DFT results

SrHf3N4 (space group P63/mmc), As substituting for N (6-fold site), 1 in 24 by PBEsol (remark: doubtful: two programs disagree under PBEsol) => ΔE_sub 4.3 eV
tetragonal Zr4RhGe (space group #97), niobium incorporated on the zirconium sublattice (Nb_{Zr}), 1 in 16 by PBEsol => ΔE_sub 0.6 eV
hexagonal La5CuBi3 (space group #193), cobalt incorporated on the copper sublattice (Co_{Cu}), 1 in 4 by r²SCAN (remark: doubtful: the cells may be in different spin or electronic states, so their differences needn't come from the stated change) => ΔE_sub 0.1 eV
rhombohedral KBS2 (space group #167), sodium incorporated on the potassium sublattice (Na_{K}), 1 in 6 by LDA (remark: doubtful: it includes the strain energy of another functional's geometry) => ΔE_sub 0.5 eV
trigonal TiMo3S4Se4 (space group #156), phosphorus incorporated on the sulfur sublattice (P_{S}) (site 1 of 4), 1 in 16 by r2SCAN+D3(BJ)-ATM => ΔE_sub 1.7 eV
4Ha-NbSe2, antimony incorporated on the selenium sublattice (Sb_{Se}) (site 4 of 4), 1 in 24 by BEEF-vdW => ΔE_sub 1.9 eV
Ag2V3S6Te (space group P-62m), Cu substituting for Ag, 1 in 6 by optB88-vdW (remark: doubtful: it includes the strain energy of another functional's geometry) => ΔE_sub 0.4 eV
SrCa5Te6 (space group C2/m), I substituting for Te (site 1 of 2), 1 in 18 by r²SCAN (remark: doubtful) => ΔE_sub 0.8 eV
tetragonal Cu3PSe4 (space group #121), tin incorporated on the phosphorus sublattice (Sn_{P}), 1 in 5 by MACE-MPA-0 (machine-learned potential) => ΔE_sub -1.0 eV
monoclinic Cd3AsI3 (space group #6), zinc incorporated on the cadmium sublattice (Zn_{Cd}) (site 3 of 3), 1 in 12 by r2SCAN+SOC (remark: doubtful: it includes the strain energy of another functional's geometry) => ΔE_sub 0.0 eV
Ga3AlN4 (space group R3m), As substituting for N (site 4 of 4), 1 in 16 by LDA (remark: doubtful: it includes the strain energy of another functional's geometry) => ΔE_sub 5.1 eV
gamma-MoC, indium incorporated on the molybdenum sublattice (In_{Mo}), 1 in 18 by r2SCAN+SOC (remark: doubtful: it includes the strain energy of another functional's geometry) => ΔE_sub 5.2 eV
cubic NbFe4Rh (space group #216), molybdenum incorporated on the niobium sublattice (Mo_{Nb}), 1 in 4 by PBEsol (remark: doubtful) => ΔE_sub 0.6 eV
LaNi3Cu2 (space group P6/mmm), Co substituting for Cu, 1 in 12 by PBEsol => ΔE_sub 0.5 eV
trigonal Ca2MgAg3 (space group #164), hafnium incorporated on the calcium sublattice (Hf_{Ca}) (site 2 of 3), 1 in 12 by MACE-MPA-0 (machine-learned potential) => ΔE_sub 0.8 eV
monoclinic Cd2Hg2S3Te (space group #6), gallium incorporated on the mercury sublattice (Ga_{Hg}) (next to 3 S and 1 Te), 1 in 8 by r²SCAN (remark: doubtful) => ΔE_sub -0.3 eV
monoclinic Ba2VO4 (space group #14), chlorine incorporated on the oxygen sublattice (Cl_{O}) (site 3 of 4), 1 in 16 by PBEsol => ΔE_sub 2.8 eV
tetragonal La2Au4Al3Si (space group #115), palladium incorporated on the gold sublattice (Pd_{Au}) (site 1 of 3), 1 in 16 by PET-OMat-S (machine-learned potential) => ΔE_sub -0.3 eV
triclinic In4Ga3P3Sb4 (space group #1), aluminum incorporated on the indium sublattice (Al_{In}) (site 2 of 4), 1 in 8 by PET-MAD-S 1.6 (machine-learned potential) => ΔE_sub -0.2 eV
hexagonal LaNi2In (space group #194), yttrium incorporated on the lanthanum sublattice (Y_{La}), 1 in 8 by HSE06 (remark: doubtful: it includes the strain energy of another functional's geometry) => ΔE_sub -0.1 eV
tetragonal HfTi2NbN4 (space group #99), chromium incorporated on the titanium sublattice (Cr_{Ti}) (site 1 of 2), 1 in 8 by PET-OMat-S (machine-learned potential) => ΔE_sub 2.9 eV
trigonal Mg3Cu8In (space group #156), tin incorporated on the magnesium sublattice (Sn_{Mg}) (next to 12 Cu, 1 In and 3 Mg), 1 in 9 by BEEF-vdW (remark: doubtful: it includes the strain energy of another functional's geometry) => ΔE_sub 0.3 eV
Mg3RuPd2Sn3 (space group P-62m), Ga substituting for Sn, 1 in 9 by optB88-vdW (remark: doubtful: it includes the strain energy of another functional's geometry) => ΔE_sub -0.2 eV
rhombohedral HfZr2N (space group #166), fluorine incorporated on the nitrogen sublattice (F_{N}), 1 in 7 by r²SCAN => ΔE_sub 0.0 eV
hcp Ag, sodium at a substitutional site (Na_{Ag}), 1 in 36 by PET-OMat-S (machine-learned potential) => ΔE_sub 0.0 eV
orthorhombic Ga4NP2Sb (space group #25), selenium incorporated on the antimony sublattice (Se_{Sb}), 1 in 4 by PBEsol => ΔE_sub -1.2 eV
monoclinic In5Ga2P4As3 (space group #8), oxygen incorporated on the phosphorus sublattice (O_{P}) (site 3 of 4), 1 in 12 by r2SCAN+rVV10 => ΔE_sub -0.9 eV
monoclinic CsSiTe3 (space group #9), bismuth incorporated on the tellurium sublattice (Bi_{Te}) (site 2 of 6), 1 in 24 by r2SCAN+D3(BJ) (remark: doubtful: it includes the strain energy of another functional's geometry) => ΔE_sub 0.7 eV
cubic IrCoCuSi (space group #216), palladium incorporated on the copper sublattice (Pd_{Cu}), 1 in 8 by PBEsol => ΔE_sub 1.0 eV
moncheite (PtTe2), hafnium incorporated on the platinum sublattice (Hf_{Pt}), 1 in 9 by r²SCAN (remark: doubtful: it includes the strain energy of another functional's geometry) => ΔE_sub -0.3 eV
Ti10Ga6N (space group P-31m), W substituting for Ti (site 2 of 3), 1 in 20 by HSE06 (remark: doubtful: it includes the strain energy of another functional's geometry) => ΔE_sub 0.7 eV
monoclinic PtTa2S6 (space group #12), arsenic incorporated on the sulfur sublattice (As_{S}) (site 1 of 3), 1 in 18 by r²SCAN (remark: doubtful: it includes the strain energy of another functional's geometry) => ΔE_sub 1.7 eV